Calculated properties

Q: What does r2SCAN give for trigonal SnSeO (P3₁, No. 144)?
A: The bulk modulus B_0 is 23 GPa.

Task: estimate the r2SCAN+D3(BJ) result for triclinic C₆H₄F₈N₂O₆ (P-1, No. 2) (pressurized to 0.5 GPa) (remark: doubtful).
Answer: harmonic average of the effective mass of holes over crystal directions 4.828 m_e

Q: What does r2SCAN give for monoclinic Cu₄ScInAl₂S₄Se₄ (C2, No. 5)?
A: The shortest Al–X distance (X in the first shell) is 2.274 angstrom and the longest center-to-vertex distance in the Al coordination polyhedron is 2.398 angstrom.

Task: estimate the EAM (force field) result for monoclinic Fe₂PtPd₄Ni₅ (Pm, No. 6).
Answer: volume 12.7 A^3/atom

Q: What does SOGGA give for monoclinic Mg₈TiSi₃O₁₆ (Pm, No. 6)?
A: The calculated E_g is 4.58 eV.

Q: What does HSE06 give for orthorhombic Hf₃ZrSe₈ (Pmmm, No. 47)?
A: The calculated E_g is 0.00 eV.

Q: What does r2SCAN+D3(BJ) give for monoclinic C₂₀H₁₂I₂N₄O₄ (Cc, No. 9)?
A: The ΔE_f is -0.15 eV atom⁻¹.

Task: estimate the r2SCAN result for ThSi2-type YSi2 (I41/amd) (+0.5% biaxial strain in the (110) plane).
Answer: perpendicular strain ε_⊥ along the (110) normal -0.349 %

Task: estimate the PBEsol result for monoclinic Si₄AsN₃O₂ (Cc, No. 9) (P1 ordered phase, 31% dissimilar pairs).
Answer: harmonic average of the effective mass of holes over crystal directions 2.058 m_e, Hill-averaged shear modulus G_H 73.94 GPa, Hill-averaged Young's modulus 181.5 GPa, highest phonon frequency at q = 0 for the cell used in the calculation 1019 cm⁻¹, energy relative to the P1 ordering with 54% unlike pairs -58.27 meV per atom and Poisson's ratio (Voigt–Reuss–Hill average) 0.227

Task: estimate the HSE06 result for tetragonal Sc₃HfAg₄ (I4/mmm, No. 139) (I4/mmm ordered phase, 50% dissimilar pairs).
Answer: calculated E_g 0.00 eV

Task: estimate the LDA result for tetragonal NiZrGeAs (P4/nmm, No. 129) (pressurized to 4 GPa).
Answer: maximum local spin moment 0.001 μB

Task: estimate the LDA result for cubic TiCo₄Pt (F-43m, No. 216) (ε_biax = -1% in the (111) plane).
Answer: strain energy E_s 2.785 meV per atom and average in-plane stress (tensile positive) -4.174 GPa